Task: estimate the SevenNet-0 (machine-learned potential) result for SrLuAgSe3 (Cmcm, orthorhombic).
Answer: G_Hill 11.34 GPa, Young's modulus (Voigt–Reuss–Hill average) 31.42 GPa, ν (Hill average) 0.385, polycrystalline longitudinal elastic wave velocity vl 3.027 km/s, polycrystalline transverse sound velocity 1.309 km/s and elastic Debye temperature θD 149.8 K

Task: estimate the SCAN result for Pd2AgSn (P4/mmm, tetragonal) (remark: doubtful).
Answer: mean Fermi speed 7.023 10⁵ m/s

Q: What does DFT (r2SCAN) give for Sn3AuN (Pm-3m, cubic)?
A: The V/N is 20.6 Å3/atom.

Q: What does PET-OMat-S (machine-learned potential) give for La2OsPd (Amm2) (remark: doubtful: it relaxed to a cell whose proportions differ from the given one's by over 8%; without LO-TO splitting)?
A: The highest phonon wavenumber at q = 0 (without LO–TO splitting) is 136 1/cm.